At the BEEF-vdW on rev-vdW-DF2 geometries level, an ordered monolayer of the amine C10H6F17N (R-NH2 → RNH2*, R = 1H,1H,2H,2H-perfluorodecyl) on pristine m-HfO2(-111) (coverage 2.29 molecules nm⁻², 1 per surface cell) (remark: not checked against measurements) shows a grafting energy per molecule from the vapour onto the ungrafted surface (favourable when negative) of -1.87 eV.
At the rev-vdW-DF2 level, an ordered monolayer of the aminosilane C14H16F17NSi (O-H* + R-SiMe2(NMe2) → O-SiMe2R* + HNMe2, R = 1H,1H,2H,2H-perfluorodecyl) on hydroxylated (0001) surface of α-quartz SiO2 (geminal silanols, 9.7 OH/nm²) (coverage 2.44 molecules nm⁻², 2 per surface cell) (remark: not checked against measurements) shows a grafting energy per molecule from the vapour onto the ungrafted surface (favourable when negative) of -1.03 eV and a ΔE_rxn per unit area (vs uncoated surface + gas, negative if exothermic) of -2.5 eV/nm².
According to r2SCAN+rVV10 on rev-vdW-DF2 geometries, an ordered monolayer of the thiol C8H18S (R-SH → RS* + ½ H2, R = octyl) on unmodified platinum (111) (coverage 3.75 molecules nm⁻², 1 per surface cell) (remark: not checked against measurements) has a grafting energy per molecule from the vapour onto the ungrafted surface (favourable when negative) of -2.39 eV and a substrate work function before coating of 5.82 eV.
According to BEEF-vdW on rev-vdW-DF2 geometries, an ordered monolayer of the phosphonic acid C12H27O3P (R-PO(OH)2 → RPO3H* + ½ H2, R = dodecyl) on bare W(110) (3.54 molecules per nm², 1 per cell) (remark: not checked against measurements) has a grafting energy per molecule from the vapour onto the ungrafted surface (favourable when negative) of -3.06 eV and a substrate work function before coating of 5.05 eV.